formula, system, theory, remark, potential energy (relative to the slab at rest and the projectile far away) [eV]
Si(100)-2×1 fully covered by F-Si-Si-F dimers, "one impact of a neutral 15 eV Ar atom, incident along the normal, aimed at a point 0.1 Å from the middle of the widest gap between the top atoms, on a line that passes 1.89 Å from Si 1.2 Å below the top and 0.15 Å from Si 2.5 Å below the top, slab at 0 K, at the moment of the greatest force on the projectile", RPBE on r2SCAN geometries, "not checked against measurements; one trajectory, not a mean", 9.38